First-principles data

The (110) surface of IrCoCuAl (space group F-43m) (6.2 Å film) was studied in vdW-DF, where its D(E) averaged from about 0.2 eV below to about 0.2 eV above EF equals 1.081 states/eV per atom, its spin polarisation of the electronic states near the Fermi level equals -62.19 % and its largest single-site spin moment (m_max) equals 1.458 Bohr magnetons.
the L12 Fe3Ga (3 1 1) surface (film thickness 5.4 Å) was studied in r2SCAN meta-GGA, where its D(E) averaged from about 0.2 eV below to about 0.2 eV above EF equals 0.612 states/eV per atom, its spin polarisation of the electronic states near the Fermi level equals -47.89 % and its largest single-site spin moment (m_max) equals 3.018 Bohr magnetons.
A sheet of 1T-niobium ditelluride (2 monolayers) was studied in r2SCAN meta-GGA, where its D(E) averaged from about 0.2 eV below to about 0.2 eV above EF equals 0.596 states/eV per atom.
Within DFT-LDA, rhombohedral Cr3N2 (space group R-3c) is found to have a D(E) averaged from about 0.2 eV below to about 0.2 eV above EF of 0.989 states/eV per atom.
cubic CoCuAl2 (space group Fm-3m) was studied in WC, where its D(E) averaged from about 0.2 eV below to about 0.2 eV above EF equals 0.519 states/eV per atom and its average band velocity magnitude at EF equals 5.492 10⁵ m/s.
the trigonal Co2Ag (10-11) surface (space group P-3m1) (film thickness 6.7 Å) was studied in DFT (PBEsol), where its D(E) averaged from about 0.2 eV below to about 0.2 eV above EF equals 1.014 states/eV per atom, its spin polarisation of the electronic states near the Fermi level equals -65.46 % and its largest single-site spin moment (m_max) equals 1.807 Bohr magnetons.
the trigonal MoRhCo2 (11-20) surface (space group P3m1) (film thickness 8.0 Å) was studied in r2SCAN meta-GGA, where its D(E) averaged from about 0.2 eV below to about 0.2 eV above EF equals 0.942 states/eV per atom, its spin polarisation of the electronic states near the Fermi level equals -22.61 % and its largest single-site spin moment (m_max) equals 2.164 Bohr magnetons.
A sheet of Mo2ReSe6 (space group Cm) (1 layer) was studied in DFT-LDA, where its D(E) averaged from about 0.2 eV below to about 0.2 eV above EF equals 0.505 states/eV per atom.
Within rev-vdW-DF2, the orthorhombic Ta3MoSi2 (1 1 0) surface (space group Fmm2) (film thickness 8.7 Å) is found to have a D(E) averaged from about 0.2 eV below to about 0.2 eV above EF of 0.719 states/eV per atom.
The (0001) surface of Pt7Ag2 (space group P-31m) (13.8 Å film) was studied in r2SCAN meta-GGA, where its D(E) averaged from about 0.2 eV below to about 0.2 eV above EF equals 1.102 states/eV per atom.
Within HSE06 hybrid DFT, the monoclinic Zr3Ti2TaN6 (0 1 0) surface (space group C2/m) (film thickness 4.7 Å) is found to have a D(E) averaged from about 0.2 eV below to about 0.2 eV above EF of 0.423 states/eV per atom.
Within WC, orthorhombic Hf2NiC (space group Cmcm) is found to have a D(E) averaged from about 0.2 eV below to about 0.2 eV above EF of 0.433 states/eV per atom.
Within HISS, the trigonal Y2CuAl3 (11-20) surface (space group P3m1) (film thickness 4.4 Å) is found to have a D(E) averaged from about 0.2 eV below to about 0.2 eV above EF of 0.596 states/eV per atom.
Within r2SCAN meta-GGA, the tetragonal Zr2AuAg (1 0 0) surface (space group I4/mmm) (film thickness 4.2 Å) (remark: doubtful) is found to have a D(E) averaged from about 0.2 eV below to about 0.2 eV above EF of 1.149 states/eV per atom.
Within DFT-LDA, tetragonal Pt3Zn2 (space group P4/mmm) is found to have a D(E) averaged from about 0.2 eV below to about 0.2 eV above EF of 0.466 states/eV per atom.
hexagonal SrPtZn (space group P-6m2) was studied in HSE06 hybrid DFT, where its D(E) averaged from about 0.2 eV below to about 0.2 eV above EF equals 0.312 states/eV per atom and its average band velocity magnitude at EF equals 8.425 10⁵ m/s.
The (110) surface of MgIrRhAl (space group F-43m) (6.4 Å film) was studied in r2SCAN+SOC (remark: doubtful), where its D(E) averaged from about 0.2 eV below to about 0.2 eV above EF equals 0.645 states/eV per atom.
the tetragonal Hf2AgCu (1 1 0) surface (space group P4mm) (film thickness 7.0 Å) was studied in HSE06 hybrid DFT, where its D(E) averaged from about 0.2 eV below to about 0.2 eV above EF equals 0.547 states/eV per atom.
cubic GdHg (space group Pm-3m) was studied in r2SCAN meta-GGA, where its D(E) averaged from about 0.2 eV below to about 0.2 eV above EF equals 0.763 states/eV per atom, its average band velocity magnitude at EF equals 4.287 10⁵ m/s, its spin polarisation of the electronic states near the Fermi level equals 26.37 % and its largest single-site spin moment (m_max) equals 7.443 Bohr magnetons.
Within DFT (PBEsol), a (001) film of CaIn2Ir4Sn4 (about 14 Å thick (on the ordered crystal's own axes), with Ge for the outermost Sn) is found to have a D(E) averaged from about 0.2 eV below to about 0.2 eV above EF of 0.443 states/eV per atom.
Within HSEsol, the (001) surface of Ni2SeTe2 (space group P-1) (14.9 Å film) is found to have a D(E) averaged from about 0.2 eV below to about 0.2 eV above EF of 0.471 states/eV per atom.
the orthorhombic Ta2Rh3 (0 1 0) surface (space group Fdd2) (film thickness 9.8 Å) was studied in r2SCAN meta-GGA, where its D(E) averaged from about 0.2 eV below to about 0.2 eV above EF equals 0.888 states/eV per atom.
Within r2SCAN+rVV10, the (110) surface of HfTi3Si4 (space group Pmc21) (8.3 Å film) is found to have a D(E) averaged from about 0.2 eV below to about 0.2 eV above EF of 0.657 states/eV per atom.
the monoclinic Nb2Ni7 (0 0 1) surface (space group C2/m) (film thickness 5.9 Å) was studied in r2SCAN meta-GGA (remark: doubtful), where its D(E) averaged from about 0.2 eV below to about 0.2 eV above EF equals 1.050 states/eV per atom.
tetragonal NbAu2Ag (space group P4/mmm) was studied in DFT-LDA, where its D(E) averaged from about 0.2 eV below to about 0.2 eV above EF equals 0.595 states/eV per atom and its average band velocity magnitude at EF equals 5.725 10⁵ m/s.
the tetragonal Sc2Zn2Sn (1 0 0) surface (space group P4/mbm) (film thickness 10.2 Å) was studied in DFT (PBEsol), where its D(E) averaged from about 0.2 eV below to about 0.2 eV above EF equals 0.727 states/eV per atom.
the orthorhombic Hf3Pd2NiGaAl2 (0 1 0) surface (space group Amm2) (film thickness 12.2 Å) was studied in r2SCAN+rVV10, where its D(E) averaged from about 0.2 eV below to about 0.2 eV above EF equals 0.560 states/eV per atom.
Within DFT (PBEsol), the (110) surface of NbRuRhAl (space group P4mm) (6.3 Å film) is found to have a D(E) averaged from about 0.2 eV below to about 0.2 eV above EF of 0.601 states/eV per atom.
Within r2SCAN meta-GGA, the (10-10) surface of La2Ir (space group P-3m1) (7.3 Å film) is found to have a D(E) averaged from about 0.2 eV below to about 0.2 eV above EF of 1.240 states/eV per atom.
the tetragonal Zr4IrGa (1 0 0) surface (space group I422) (film thickness 9.9 Å) was studied in r2SCAN+SOC, where its D(E) averaged from about 0.2 eV below to about 0.2 eV above EF equals 1.036 states/eV per atom.
The (010) surface of TiAlV2C4 (space group C2/m) (7.4 Å film) was studied in r2SCAN-L, where its D(E) averaged from about 0.2 eV below to about 0.2 eV above EF equals 0.401 states/eV per atom.
Within DFT (PBEsol), tetragonal Ti2Nb2CN3 (space group P4/mmm) is found to have a D(E) averaged from about 0.2 eV below to about 0.2 eV above EF of 0.413 states/eV per atom, a GH of 188.9 GPa, a VRH-averaged elastic modulus E of 471.2 GPa, an elastic constant C11 of 549.7 GPa, an elastic constant C12 of 263.0 GPa and an elastic constant C13 of 115.9 GPa.